Q: What does r²SCAN with semicore states give for a Ga atom (bonded to 6 O at 1.86 to 2.17 Å) in amorphous In-Ga oxide (In:Ga = 2:1) (defect-free, quenched sample 8) (remark: such values missed their lab check; a learned potential made the glass)?
A: The ⁷¹Ga quadrupole coupling constant (C_Q) is -28.0 MHz.

Task: estimate the RPBE result for Si on Mo's site paired with one Mo vacancy in tetragonal molybdenum disilicide (I4/mmm) (remark: the same calculation in r2SCAN missed its lab check on diffusion in compounds; a lower path may exist).
Answer: basal-plane migration energy 4.01 eV, migration energy in the basal plane, referenced to the lowest-energy metastable state on the migration path 3.75 eV and migration barrier along c 6.01 eV

Task: estimate the ωB97X-D3(BJ) result for the transition state of the gas-phase protolysis WH2Cp2 + CH3CH(CH3)OH → WH(CH3CH(CH3)O)Cp2 + H2 (on the S = 0 spin surface).
Answer: distance between the W and H atoms of the bond being broken 2.38 Å, bond order (Mayer) of the W–H bond undergoing cleavage 0.37, distance between the H and O atoms of the bond being broken 1.27 Å, bond order (Mayer) of the H–O bond undergoing cleavage 0.32, length of the developing tungsten–oxygen bond 2.60 Å and Mayer bond order of the incipient W···O bond 0.31

Q: What does DFT-r2SCAN give for a Zn atom (bonded to 3 O; 3.65 Å from the defect) at an O vacancy holding one H (charge -1; as H on metal; the missing O was bonded to 2 In and 2 Zn; nearest metals Zn at 1.8 Å, Zn at 1.9 Å, In at 2.1 Å, In at 2.6 Å and Zn at 3.7 Å) in amorphous In-Ga-Zn-O (In:Ga:Zn = 3:1:1) (remark: such values missed their lab check; a learned potential made the glass; it may ionize in a larger cell; metals trap two of the electrons, and in HSE06 such forms are almost never as stable as charge +1)?
A: The zinc-67 quadrupolar coupling C_Q is 19.0 MHz and the electric-field-gradient (EFG) asymmetry η is 0.24.

Task: estimate the DFT-r2SCAN result for vacancy-assisted Rh migration in trigonal ditungsten carbide (P-31m) (substitutional on the W site, paired with a W vacancy, chemical potentials limited by the elemental phases or spontaneous vacancy formation, competing compounds neglected) (remark: this method missed its lab check; diffusion in real samples may be far faster).
Answer: Q with thermal equilibrium vacancies (W-rich limit) 4.08 eV and Q with thermal equilibrium vacancies (C-rich limit) 4.04 eV

Q: What does HSE06 on r²SCAN geometries give for B on Si's site at the perfect screw dislocation in cubic silicon carbide (F-43m) (Burgers vector 1/2⟨110⟩, line along ⟨110⟩, core structure: glide set, reconstructed with a double period, one defect per 12.3 Å of line) (remark: not checked against measurements)?
A: The most stable charge state at the dislocation core with the Fermi level at mid-gap is 1 e, the equilibrium charge state q in the bulk for EF = E_VBM + Eg/2 is -1 e, the Fermi level above the bulk VBM at which the defect at the core changes between charge states +1 and 0 is 1.61 eV, the Fermi level above the bulk VBM at which the defect at the core changes between charge states 0 and -1 is 1.88 eV and the ε(0/-1) − E_VBM in the bulk is 0.39 eV.

Task: estimate the r²SCAN on HSE06 geometries result for Hf on a lattice site in diamond (carbon) (charge +1, spin 1/2, about Cs symmetry, nucleus: C with 4 C at 1.51 to 1.60 Å and 1 Hf at 2.27 Å, 1.53 Å from the atom with the most spin, mean of 2 alike).
Answer: spin density integrated over the atom's Voronoi cell 0.003 electrons

Q: What does LDA on r²SCAN+rVV10 geometries give for an unsupported (111) nanosheet comprising 6 cationic layers of orthorhombic Pca21-HfO2 (polar c axis, 1×2 cell, 2 OH⁻ on the P+ face and 2 H⁺ on the P− face, 2 Y_Hf + 1 V_O per 90 Å² cell, Y in the outermost cation layer of the P+ face) (remark: not checked against measurements)?
A: The E_sol vs. Y2O3 (bixbyite, consumed) and HfO2 (monoclinic, released) is -1.173 eV per Y.

Q: What does r²SCAN with semicore states give for an O atom (bonded to 2 In and 2 Zn at 1.96 to 2.16 Å) in amorphous In-Zn oxide (In:Zn = 1:3) (defect-free, quenched sample 7) (remark: such values missed their lab check; a learned potential made the glass)?
A: The oxygen-17 quadrupolar coupling C_Q is 1.77 MHz.

Q: What does DFT-HSE06 give for Sr incorporated on the Zr sublattice complexed with Nb incorporated on the Zr sublattice in baddeleyite (zirconia) (charge -2, spin 1/2, about C1 symmetry, nucleus: O with 3 Zr at 2.07 to 2.34 Å and 1 Nb at 2.29 Å, 2.29 Å from the atom with the most spin)?
A: The smallest-magnitude principal value of the ¹⁷O hyperfine tensor is 1.40 MHz, the intermediate-magnitude principal value of the ¹⁷O hyperfine tensor is 3.15 MHz, the oxygen-17 hyperfine interaction tensor eigenvalue farthest from zero is -6.46 MHz and the core spin-polarisation contribution to A_iso(¹⁷O) is 0.95 MHz.

Q: What does r²SCAN+rVV10 give for non-polar orthorhombic (Pbcn) HfO2 with Al on 6.25% of the cation sites and W on 3.12% of the cation sites (stress-free, one quasi-random Hf29Al2WO64 cell)?
A: The average Bader charge of Al is 2.61 e, the average Bader charge of Hf is 2.73 e, the average Bader charge of W is 3.18 e and the average Bader charge of O is -1.37 e.

Task: estimate the RPBE//rev-vdW-DF2 result for the reaction Ir(EtCp)(chd)* → Ir(chd)* + (EtCp)* on Ir(211) precovered with 5.5 H per nm² (1.82 nm² cell, chd: 1,3-cyclohexadiene) (remark: an adsorbate's ring lies on the surface, and has nearly left its metal).
Answer: barrier height from the adsorbed reactant to the transition state 0.15 eV